First-principles data

PW91 predicts that titanium vanadium carbide (TiVC2) (space group P4/mmm, tetragonal) has a density of states within about 0.2 eV of the Fermi level of 0.442 states/eV per atom and a mean Fermi velocity of 4.165 10⁵ m/s.

r2SCAN+rVV10 gives magnesium vanadium nitride (Mg4VN4) (space group P-43m, cubic) a density of states within about 0.2 eV of the Fermi level of 0.311 states/eV per atom, a spin polarisation near the Fermi level of 100 % and a largest spin moment on one atom of 1.112 μB.